Calculated properties

formula; symmetry; case; method; remark; result
MgZn2O3; #156; -; r2SCAN; -; volume 11.8 Å³ per atom
zirconium diantimonide (ZrSb2); #140; -; PBEsol; doubtful; "resistivity from phonons at 300 K (in the basal plane) 46.08 μΩ cm; resistivity from phonons at 300 K (along c) 36.76 μΩ cm; electron-phonon coupling constant λ 0.090; electrons' mean free path at 300 K 22.26 nm"
CaY2Cu2Au; #107; -; PBEsol; -; "elastic constant C33 110.4 GPa; elastic constant C44 30.79 GPa; Poisson's ratio (Hill average) 0.296; longitudinal speed of sound in a polycrystal 3.939 km/s; transverse speed of sound in a polycrystal 2.119 km/s; elastic Debye temperature 253.9 K"
NiAlAs; F-43m; -; HISS; -; density of states within about 0.2 eV of the Fermi level 0.142 states/eV per atom
AgP3O6; P2/m; -; AM05; -; mean electron mass 1.76 electron masses
Mn2B; I4/mcm; +2% biaxial strain in the (100) plane, other dimensions held; PBEsol; -; "density of states within about 0.2 eV of the Fermi level 0.886 states/eV per atom; energy relative to the unstrained cell 16.10 meV/atom; mean in-plane stress, positive in tension 14.36 GPa"
CaTi2Ir2; #139; -; r2SCAN; -; resistivity at 300 K 35.8 μΩ cm
Ni4Au; #166; -; r2SCAN; -; "lattice constant a 2.620 Å; lattice constant c 30.95 Å; density 11.69 g/cm³; mean distance to the nearest neighbour 2.471 Å; shortest distance from Ni to its first shell of neighbours 2.433 Å; longest distance from Ni to its first shell of neighbours 2.742 Å"
Ir2CoNi; #12; -0.75% uniaxial deformation along [100]; LDA; -; calculated band gap 0.00 eV
Ca4In; I4/m; -; PBEsol+D3(BJ)+SOC; doubtful; density of states within about 0.2 eV of the Fermi level 0.939 states/eV per atom
ordered In0.5Ga0.5As0.25P0.75; #25; -; r2SCAN; without LO-TO splitting; top optical phonon 354 cm⁻¹
LuIn2AuO6; #2; -; PBEsol; without LO-TO splitting; top optical phonon 629 cm⁻¹